Calculated properties

H-terminated Ge(110) except at the reaction site, reaction F* + H* → HF(g) (recombinative desorption) at two top atoms that face each other across a trough (Ge-F and Ge-H), periodic surface cell, 1.36 nm² by HSE06-D3(BJ)//r2SCAN+rVV10 (remark: r2SCAN+rVV10 missed its lab check on barriers; no saddle was found) → activation energy E_a 1.99 eV
amorphous SiO2 with 4.1 × 10¹⁴ F atoms/cm², etch step (*O)2SiF2 + CH3F(g) → (*O)SiF3 + *OCH3 (CH3F breaking the Si-O back bond; once the site has reacted with 1 HF), central Si with r(Si–F) = 1.56, 1.57 Å and r(Si–O) = 1.60, 1.60 Å before reaction, scissile bond 1.60 Å, A_cell = 1.45 nm² by RPBE//r2SCAN+rVV10 (remark: r2SCAN+rVV10 missed its lab check on barriers; one patch of a glass that a learned potential made; one site of one small amorphous model; the surface is metastable, as it has a lower form) → E_a (from the adsorbed state) 2.80 eV, transition state energy E_TS referenced to the free reactants 2.96 eV, reverse barrier height 2.68 eV, ΔE‡_overall (maximum of E_j − E_i with state j after state i) 2.96 eV